Computed values

## WO3 in non-crystalline form, reaction W-O + H2S → W-SH + H-O of one molecule with one W-O bond, at one 1.94 Å bond picked for a low transition state, with the attacked W bonded to 5 O, and the leaving O to 2 W at an angle of 105° to the bond
r2SCAN+rVV10 results
remark: a learned potential made the glass; other bonds change too; its cells are open ones, with large voids; counted from a lower form of the glass
zero-point vibrational energy correction for the pre-reactive complex with respect to the separated molecule and glass: 0.10 eV

## α-quartz SiO2 (P3221), S on O's site next to interstitial H, charge 0, spin 1/2, about C1 symmetry, nucleus: O with 2 Si at 1.61 Å, 2.57 Å from the atom with the most spin
PBEsol on HSE06 geometries results
remark: this charge is never the stable one
isotropic ¹⁷O HFCC: -7.99 MHz
¹⁷O anisotropic HFCC A_aniso (A∥ = A_iso + 2A_aniso): -3.42 MHz
¹⁷O quadrupolar coupling constant CQ: -5.29 MHz
Voronoi atomic spin population ρ: 0.021 electrons

## the gas-phase ion-pair formation e⁻ + HfF4(AsH3) → HfF3(AsH3)⁺ + F⁻ + e⁻
CCSD(T)//ωB97X-D3(BJ) results
remark: not checked against measurements
thermodynamic threshold energy at 0 K: 9.76 eV

## surface reaction RuCl2(CO)3(ads) → RuCl2(CO)2(ads) + CO(ads) on NH-covered Ru(0001) (7.9 NH per nm²), 1.02 nm² cell
RPBE//rev-vdW-DF2 results
remark: the layer rearranges into a higher form than its reference, and a lower one may exist; the barrier may be too high, as the path starts above the reactants' lowest state
activation barrier relative to the adsorbed reactant: 0.47 eV

## reaction CoCp(CO)2* → Co(CO)2* + (Cp)* on Co/Si-terminated CoSi(100) precovered with 14.1 Si per nm², 1.56 nm² cell
RPBE//rev-vdW-DF2 results
remark: the surface itself rearranges; the barrier may be too high, as the path starts above the reactants' lowest state; DFT didn't follow the whole path; the reactant is unbound in this method, so this means little
activation barrier relative to the adsorbed reactant: 0.16 eV

## CuCl(110), reaction Cu(HCOO)* → Cu vacancy + Cu(HCOO)(g) at a top Cu atom (originally bonded to 3 Cl), 1.60 nm² cell
rev-vdW-DF2//r2SCAN+rVV10 results
remark: not checked against measurements; the whole slab distorted, so it may not be the real surface
etch product desorption energy: 2.54 eV

## single Ge vacancy in the near-interface region of Al2O3 on (001)-oriented Ge, 4.7 Å into the Ge from interface 1, the upper (001) face of Ge against Al2O3, at a site bonded to 4 Ge
HSE results
remark: one site in one model; one charge is only metastable; not converged with the cell's size; this method missed its lab check; includes rebonding
vertical charge transition level above the Ge VBM (charge -1 → -2): 0.37 eV
Franck-Condon relaxation energy in charge state -2 after the vertical transition from -1: 0.49 eV
vertical charge transition level above the Ge VBM (charge -2 → -1): 0.02 eV
mass-weighted displacement ΔQ between charge states -1 and -2: 7.6 amu^½ Å

## cubic Os-Al compound OsAl (No. 221), He diffusing interstitially, at the highest saddle for diffusion in three dimensions, He next to 1 Os and 2 Al
r²SCAN results
QTAIM atomic charge q(He): -0.18 e
helium atomic volume V from Bader partitioning: 3.6 Å³

## bilayer of a-Al2O3 on top of a-InGaZn4O7, In atom (bonded to 6 O at 2.04 to 2.25 Å; 2.6 Å from the defect's centre; 2.0 Å into the amorphous InGaZn4O7 from the interface) at interstitial H (charge +1; 2.1 Å into the amorphous InGaZn4O7 from the interface) in a stack
HSE06 ΔSCF results
remark: atoms' shifts narrowly missed their lab check; one small model of the interface
In 3d CLS vs. mean BE inside defect-free a-InGaZn4O7: 0.19 eV

## gaseous Fe(CO)3(N2), name: tricarbonyl(dinitrogen)iron
CCSD(T)//ωB97X-D3(BJ) results
remark: not checked against measurements; spin-contaminated
vertical ionization potential: 7.80 eV
vertical first electron affinity: 1.21 eV
adiabatic electron affinity: 1.95 eV
vertical detachment energy of the anion: 2.22 eV

## adsorbate-free NiO(100), etch step CH3F(g) → CH3 (on 1 Ni) + F (on 1 Ni) (CH3F breaking its C-F bond), 1.38 nm² cell
HSE06-D3(BJ)//r2SCAN+rVV10 results
remark: not checked against measurements; no Hubbard U
E_ads before reaction (negative = bound): -0.35 eV
ΔE_rxn (separated reactants → product): 2.04 eV

## interstitially incorporated B in amorphous Pd80Si20, relaxed from the largest voids, mean over sites
RPBE on r2SCAN geometries results
remark: the same calculation in r2SCAN missed its lab check; a learned potential made the glass; single hops understate the barrier to diffusion
smallest single-jump activation barrier: 0.52 eV

## orthorhombic titanium disilicide (No. 70), Si-site Os, rich limits set by the pure elements or spontaneous vacancies, ignoring other compounds
optB86b-vdW on r2SCAN geometries results
remark: not checked against measurements
heat of solution of bulk osmium at the Ti-rich limit: 0.74 eV
heat of solution of bulk osmium at the Si-rich limit: 1.57 eV

## the gas-phase ligand exchange PtH(CH3)2Cp + BH3 → PtH2(CH3)Cp + BH2CH3
PBE0-D3(BJ)//ωB97X-D3(BJ) results
remark: not checked against measurements; a lower saddle may exist
ΔH‡ (298 K, singlet path, vs. separated reactants): 49.2 kJ/mol

## dissociation of Al(CH3)3* into Al(CH3)2* and CH3* on the Al-terminated RuAl(100) slab precovered by CO at 11.2 per nm², 1.07 nm² cell
rev-vdW-DF2 results
remark: this method puts whole depositions too far uphill; it may split as it lands; the layer rearranges into a higher form than its reference, and a lower one may exist; an adsorbed state may be short-lived
reaction energy for separately adsorbed reactants and products: 1.85 eV

## initially clean amorphous InGaZnO4 with 7.7 O atoms per nm² each replaced by 2 Cl, 1.16 nm² cell
r2SCAN+rVV10 results
remark: a rebuilt layer, which a real surface needn't reach; one patch of a glass that a learned potential made
change in vacuum level on surface modification, aligned to the potential in the slab interior: 1.84 eV

## hydroxylated m-HfO2(-111) termination (per nm²: 2.3 terminal OH, 2.3 μ-OH, 2.3 H2O), C atom (in C4F5; bonded to 2 C and F; C-C 1.33 to 1.43 Å, C-F 1.36 Å) of reacted hexafluorobutadiene (split into F (on Hf) and C4F5 (on O)), coverage 0.76 per nm²
r2SCAN ΔSCF on r2SCAN+rVV10 geometries results
remark: its lab check passed, but had no case like this; other products may be lower
C 1s binding energy (referenced to the vacuum level of the adsorbate-free surface, calibrated to one measured line): 292.19 eV

## wurtzite Al0.75Y0.25N(0001) capacitor with short-circuited Mo(110) electrodes, 8 cation planes thick, ordered alloy with zigzag chains of the rarer cation, bcc Mo strained to fit the film, single domain
r2SCAN+rVV10 results
remark: this method missed its lab check; the electrode is strained by up to 5.1%; an interface reacted; includes any change in the interface's bonding
switching-induced shift of the electron injection barrier (P away from minus toward the electrode): -0.73 eV
effective screening length λ_eff: -0.027 angstrom

## In-Zn-O in the amorphous phase (In:Zn at. ratio 1:5), O atom (bonded to 4 Zn; 3.03 Å from the defect) at an O vacancy with one H 2.2 Å away (charge -1; as H on metal; the missing O was bonded to 4 Zn; the metals nearest to the vacant site are Zn at 1.6 Å, Zn at 1.6 Å, Zn at 1.9 Å, Zn at 2.3 Å and Zn at 3.4 Å)
HSE06 on r2SCAN geometries results
remark: such values missed their lab check; a learned potential made the glass; it may ionize in a larger cell; metals trap two of the electrons, and in HSE06 such forms are almost never as stable as charge +1
nuclear quadrupole coupling constant C_Q of ¹⁷O: -3.38 MHz

## a-SiOCN containing 11 at.% H (Si40O40N18C10H14 cell), reaction Si-C + HBr → Si-Br + H-C of one molecule with one Si-C bond, at one 1.88 Å bond picked as typical, with the attacked Si bonded to 2 O, 1 N and 1 C, and the leaving C to 2 H and 2 Si at angles of 106°, 106° and 129° to the bond, in the product
r2SCAN+rVV10 results
remark: the glass is a bond-switching model
Si–C distance (attacked atom to leaving atom): 2.79 angstrom
d(Si–Br) between the attacked atom and the Br from the molecule: 2.33 angstrom
Br(molecule)–H(transferred) distance: 2.68 angstrom
interatomic distance between the departing C and the migrating H: 1.09 angstrom

## breaking of the Si-Si bond in SiF3-SiH2PH2 by HF2⁻ in water (P-doped silicon modelled as a cluster), 3 further explicit waters, etchant at 1 mol/L, associative path
DLPNO-CCSD(T)/CBS//B3LYP-D4 plus ωB97M-V/SMD solvation results
remark: this method missed its lab check
Gibbs energy change from the separated reactants to the first intermediate (adduct) at 25 °C: -11.8 kJ/mol
Gibbs free energy of TS2 (Si–F bond formation with H transfer) relative to the separated reactants at 25 °C: 16.6 kJ/mol
Gibbs free energy of the second intermediate (adduct) relative to the separated reactants at 25 °C: 6.8 kJ/mol
Gibbs energy of the third transition state relative to the separated reactants, Si-Si breaks, 25 °C: 47.9 kJ/mol
ΔG(INT3) vs. separated reactants (bond broken, new group on the center, 25 °C): 26.1 kJ/mol
ΔG of the product complex vs. separated reactants (25 °C): -148.8 kJ/mol

## amorphous In-Ga-Zn oxide (In:Ga:Zn = 3:2:1), In atom (bonded to 5 O; 3.72 Å from the defect) at an O vacancy (charge 0; the missing O was bonded to 1 In and 2 Ga; nearest metals Ga at 1.5 Å, In at 1.9 Å, Ga at 2.2 Å, Ga at 3.4 Å and Ga at 3.5 Å)
HSE06 on r2SCAN geometries results
remark: such values missed their lab check, which had only other elements; a learned potential made the glass
¹¹⁵In NMR quadrupolar coupling parameter C_Q: 249 MHz

## the reaction Al(CH3CH(CH2)CH3)2Cl* → Al(CH3CH(CH2)CH3)2* + Cl* on Al-terminated Ni2Al3(10-11)
r2SCAN+rVV10//rev-vdW-DF2 results
remark: this method puts whole depositions too far uphill
reaction energy for separately adsorbed reactants and products: -0.28 eV

## a Si vacancy near the interface of Si3N4 on Si(001), 3.8 Å into the Si from interface 1, at a site bonded to 4 Si
HSE results
remark: one site in one model; shallow levels aren't counted; the defect moves or rebonds away from this site; includes a wider rearrangement of the stack; the carrier is trapped on other atoms nearby; its rebonding leaves an atom further out short of a bond
thermodynamically stable charge state with the Fermi level at the Si valence band maximum: 2 e
thermodynamically stable charge state for EF at the Si CBM: -2 e

## 5 Ti(C6H6)2 (g) + 9 SiH2Cl2 (g) → Ti5Si3 (s) + 10 C6H6 (g) + 6 SiHCl3 (g) + 6 H2 (g)
RPBE//rev-vdW-DF2 results
remark: this method missed its lab check, putting depositions too far uphill
reaction energy without zero-point or thermal corrections: -8.31 eV
Gibbs free energy change at 200 °C for gaseous reactants and products each at 1 bar: -12.75 eV
Gibbs free energy change at 300 °C for gaseous reactants and products each at 1 bar: -13.65 eV
Gibbs free energy change at 400 °C for gaseous reactants and products each at 1 bar: -14.55 eV

## β-Si3N4(0001) (6.0 NH2, 6.0 NH per nm²) after NH2 → Cl exchange at 6.0 per nm², one impact of a neutral 25 eV Ar atom, incident along the normal, aimed at a point 0.1 Å from the highest Si atom, on a line that passes 1.00 Å from Cl 1.7 Å above the top and 0.10 Å from Si 0.1 Å below the top, slab at 0 K, depths below the host's highest atom, negative above it
r2SCAN molecular dynamics results
remark: one trajectory, not a mean
E_kin of the slab at 1.2 fs: 0.00 eV
E_kin of the slab at 7.1 fs: 0.00 eV
E_kin of the slab at 13 fs: 0.01 eV
E_kin of the slab at 19 fs: 0.49 eV
E_kin of the slab at 24.2 fs: 3.61 eV
E_kin of the slab at 27.1 fs: 6.86 eV

## wurtzite AlN (P63mc), Li on Al's site next to Sc on Al's site, charge -1, spin 1/2, about Cs symmetry, nucleus: N with 4 Al at 1.89 to 1.91 Å, 2.89 Å from the atom with the most spin, mean of 2 alike
DD-PBE0 on HSE06 geometries results
a_iso(¹⁴N): 3.63 MHz
¹⁴N dipolar HFCC A_dip (A∥ = A_iso + 2A_dip): 2.35 MHz
¹⁴N quadrupole coupling constant e²qQ/h: -0.14 MHz
Voronoi atomic spin population ρ: 0.041 electrons

## aqueous reaction of water with the SiO2 model cluster Si(OSiH3)F2-OSiH3 that breaks the Si–O bond, 4 further explicit waters, in pure water, associative path
LC-ωPBE-D3(BJ)/SMD//B3LYP-D4 results
remark: this method missed its lab check; the change with temperature is unreliable
log10 of the Eyring rate constant per bond (s⁻¹) in pure water at 80 °C: 3.8
log10 of the Eyring rate constant per bond (s⁻¹) in pure water at 160 °C: 3.6

## amorphous In-Ga-Zn oxide (In:Ga:Zn = 2:3:1), O atom (neighbours Ga at 1.87 Å (which has 4 O), Zn at 2.06 Å (5 O), In at 2.15 Å (4 O), Zn at 2.34 Å (3 O); 2.36 Å from the defect) at an O vacancy with one H 2.9 Å away (charge -1; as H on metal; the missing O was bonded to 2 In and 2 Ga; the metals nearest to the vacant site are Zn at 0.9 Å, In at 2.2 Å, In at 2.4 Å, Ga at 2.6 Å and Zn at 3.4 Å)
r²SCAN results
remark: not checked against measurements; a learned potential made the glass; metals trap two of the electrons, and in HSE06 such forms are almost never as stable as charge +1; without the cell's charged background, about 0.2 eV higher per unit of positive charge; with the core hole its sign may differ
O 1s binding energy shift in the initial-state approximation, relative to the O mean in the pristine film: 0.50 eV
O 1s BE shift (initial state only, same atom, defective minus pristine): 0.84 eV

## sapphire (aluminum(III) oxide), O-site S, charge +1, spin 1/2, about C2 symmetry
DD-PBE0 on HSE06 geometries results
remark: this charge is never the stable one
net unpaired spin on all aluminum atoms combined: 0.03 electrons
net unpaired spin on all oxygen atoms combined: 0.31 electrons
net unpaired spin on all sulfur atoms combined: 0.66 electrons

## bare TiN (100) substrate, C atom (in C2H6ClSi; bonded to 3 H and Si; one of 2 alike) of reacted SiMe2Cl2 (split into C2H6ClSi (on Ti) and Cl (on Ti)), coverage 0.86 per nm²
RPBE ΔSCF on r2SCAN+rVV10 geometries results
remark: its lab check passed, but had no case like this; other products may be lower; the hole is probably overscreened in this small cell
C 1s BE (vs. EF, one-point calibration to experiment): 284.35 eV

## cubic cobalt disilicide (No. 225), fluorite-type structure, in shear on (110) along [001], other stresses relaxed
r²SCAN results
remark: the structure may change to another form before the highest stress; past the first instability in r2SCAN
volume strain εV under 14.9% applied shear strain: 0.6 %
volume strain εV under 15.8% applied shear strain: 0.7 %
volume strain εV under 16.6% applied shear strain: 0.8 %
volume strain εV under 17.5% applied shear strain: 0.8 %
volume strain εV under 21% applied shear strain: 0.9 %
volume strain εV under 24.5% applied shear strain: 0.9 %